According to DFT (r2SCAN), rhombohedral Sc4GeTe4 (R-3m) has an incompressibility of 28 GPa.
At the DFT (r2SCAN) level, Hf24VGe15 (Imm2) shows an incompressibility of 140 GPa.
According to DFT (r2SCAN), orthorhombic Pd2In (Pnma) has an incompressibility of 147 GPa.
At the DFT (r2SCAN) level, triclinic Y3Fe2Ru4 (P-1) shows an incompressibility of 140 GPa.
According to DFT (r2SCAN), monoclinic Er2Pd5Au5 (C2/m) has an incompressibility of 145 GPa.
At the DFT (r2SCAN) level, monoclinic InIrO4 (P2_1/c) shows an incompressibility of 205 GPa.
According to DFT (r2SCAN), tetragonal TiTcGa (I4mm) has an incompressibility of 186 GPa.
At the r2SCAN+rVV10 level, tetragonal KLiF2 (P4/nmm) shows an incompressibility of 49 GPa.